{"compound": "Cd2ZnO3", "space_group": "Imm2", "method": "r2SCAN+rVV10", "V/N [Å³/atom]": 14}